According to SevenNet-0 (machine-learned potential), Mg2SrF6 (No. 162) has a B_0 of 63 GPa.
According to PET-OMat-S (machine-learned potential), Ru6Nb2B (No. 225) has a cell volume per atom of 14.0 Å^3/atom.
At the r2SCAN+SOC level, the (101) surface of Y5RuCu4 (P4/mmm) (10.0 Å film) (remark: doubtful) shows a DOS near E_F (about ±0.2 eV) of 0.735 states/eV per atom.
At the HISS level, a (010)-oriented surface of Zr3N2 (No. 71) (9.0 Å film) (remark: doubtful: it includes the strain energy of another functional's geometry) shows a surface energy γ of 1.70 J m-2.